compound, space group, case, theory, result, observed
BeK4As2, R-3m, -, a thermal average over PBEsol's bands (fitted to HSE06's), conductivity effective mass of electrons 0.29 mₑ, -
La2CaO4, Cmce, (100) facet, r2SCAN, surface formation energy 0.5 J m-2, -
RbCd4P3, R-3m, -, r2SCANh, volume 25 Å^3/atom, -
TiSc2O5, Cmcm, temperature: 300, r2SCAN, lattice thermal conductivity κ_L in the c direction at 300 K from the phonon BTE with the r2SCAN functional 9.78 W m⁻¹ K⁻¹, -
wurtzite-stannite copper zinc tin sulphide, -, -, "AMSET without the carriers' screening of phonons (r2SCAN's bands fitted to HSE06's, with spin-orbit coupling)", AMSET-calculated mobility at 300 K for a hole concentration of 10¹⁹ cm⁻³ 29 cm²/(V s), -
alpha-rhombohedral elemental boron, -, -, r2SCAN, "r2SCAN phonon thermal conductivity in the a direction at 300 K from Boltzmann transport theory 89.16 W m⁻¹ K⁻¹; lattice contribution to the thermal conductivity along b at 300 K (Boltzmann transport, r2SCAN meta-GGA) 89.16 W m⁻¹ K⁻¹; lattice thermal conductivity κ_L in the c direction at 300 K from the phonon BTE with the r2SCAN functional 172.09 W m⁻¹ K⁻¹; mean free path above which phonons carry half of the heat at 300 K (Boltzmann transport, r²SCAN) 254.0 nm; mean κ_lat at 300 K with no phonon–isotope scattering (r2SCAN phonon BTE) 136.39 W m⁻¹ K⁻¹; proportion of heat-carrying phonon scattering due to four-phonon interactions in an r2SCAN BTE calculation at 300 K 1.2 %", "B (phase not stated): thermal conductivity 27 W/(m K) (crystalline); B (β, R-3m): thermal conductivity 0.27 W/(cm K), or 27 W/(m K) (single crystal, 290 K, averaged over crystal directions)"
Si2BAs, I-42d, (110) facet, r2SCAN+rVV10, surface formation energy 1.8 J m-2, -
zirconium pentatelluride, Cmcm, -, optB86b-vdW, net magnetic moment μ 0.0 μB per atom, -
ZnWO4, P2/c, -, r2SCAN, LTC in the direction of easiest heat flow at 300 K from the phonon Boltzmann equation at the r2SCAN level 6.43 W m⁻¹ K⁻¹, -
cadmium diphosphide, Pna2_1, -, r2SCAN+rVV10, modulus of rigidity (G) 30 GPa; Young's modulus of elasticity 77 GPa, -
HgCu2GeTe3S, Cm, (021) facet, r2SCAN+rVV10, surface formation energy 0.5 J m-2, -
InPd5P, P4/mmm, -, "phonons alone in r2SCAN, at 300 K", "electron MFP at 300 K (r²SCAN, incl. SOC correction if any) 26.3 nm; ρ_ph(300 K) 12.58 uOhm cm", -
CaB2C2, I4/mcm, -, HSE06, calculated E_g 1.0 eV, -
diyttrium tritelluride, Fddd, "gap: HSE06, wavelength: 589, thickness: 500", "r2SCAN with spin-orbit coupling, by independent particles and with the shift to HSE06's gap, at long wavelengths", "n(0) (IPA, with SOC) 2.86; zero-frequency IPA birefringence including spin–orbit interaction 0.008", -
Mn3FeGe2, Ibam, -, r2SCAN+DMFT at 600 K with a fixed double counting, T_vis of a 10 nm metal film from DMFT 24 %; paramagnetic gap from the DMFT optics calculation 0.0 eV; ∫σ_DMFT(ω)dω/∫σ_band(ω)dω for ħω below 0.5 eV 73 %; DMFT-calculated linear absorption coefficient for 5000 nm light 21.1 per μm; reflectance at a wavelength of 5000 nm from dynamical mean-field theory 79 %; solar absorptance α_s of a planar surface (DMFT) 44.7 %, -
Pt5Mn, P4/mmm, "gap: HSE06, wavelength: 248, period: 100, width: 30, height: 150", "Meep, on r2SCAN", wire-grid polarizer extinction ratio at 248 nm 19.2 dB; wire-grid polarizer transmittance at 248 nm 46 %, -
Ca3AlSbO7, I4mm, -, HSE06, net magnetic moment μ 0.0 μB per atom, -
Nb2Ce5O12, C2/m, -, PBEsol, ΔE(f → empty bands) in the Hubbard-I limit 3.0 eV, -
LaLi4Ge2, P4_2/mnm, -, r2SCAN, formation energy per atom -0.5 eV atom⁻¹, -
akimotoite (MgSiO3), R-3, -, r2SCAN, bulk modulus K 212 GPa, "bulk modulus 210 GPa (akimotoite, isothermal, from P-V-T fit)"
post-perovskite IrNaO3, -, -, "the bands' velocities (r2SCAN, with PBEsol's spin-orbit correction)", unscreened plasma frequency ω_p from the r²SCAN functional 2.30 eV, -
Ga4CdSb4S, R3m, -, HSE06 with spin-orbit coupling, "overall weight of one spin axis in the CB-edge spin texture with the HSE06 hybrid functional 50 %; E_g^dir − E_g (HSE06+SOC) 0.00 eV; ΔE_valley (VBM, HSE06) 0.000 meV; Rashba character of the spin texture around the conduction band minimum in HSE06 100 %; proportion of Rashba-type spin texture at the VB edge calculated with HSE06 0.00 %", -
CuC3N3H5SBr, P2_1/c, -, r2SCAN+rVV10, net magnetic moment μ 0.0 μB per atom, -
Th2Cu2Sn, P4/mbm, -, r2SCAN+rVV10, volumetric mass density 10.51 g/cm^3; energy relative to the most stable decomposition products 13 meV atom⁻¹; E_coh 5.27 eV atom⁻¹; electronic density of states at the Fermi level N(E_F) 0.76 per eV per atom, -